Computed values

Crystal; Space group; Case; Theory; E_vac − EF [eV]
Zr3Ti3GeSi2; P-62m; (10-10) surface, 6.1 Å film; MGGAC; 3.83
Ba4Ag2O; P2_1/m, no. 11; (100) slab, 14.6 Å thin film; DFT-r2SCAN; 2.25
ZrTi5; P-62m, no. 189; (10-10) slab, 8.9 Å thin film; BEEF-vdW; 3.41
Mg2PdAu8; C2/m, no. 12; (001) slab, 18.6 Å thin film; DFT-HSE06; 4.60
Rh2In2Sn; P-3m1, no. 164; (10-10) slab, 7.7 Å thin film; HISS+SOC; 4.57
Ba4Ag2N; -; (010) slab, ~12 Å thick, indexed on the ordered crystal's axes, outermost Ba replaced by Pb; DFT-HSE06; 2.91
Zr2Zn3; Fdd2, no. 43; (100) slab, 6.9 Å thin film; DFT-PBEsol; 3.83
NbTi2SnS8; C2, no. 5; nanosheet, 3 ML; DFT-r2SCAN; 5.76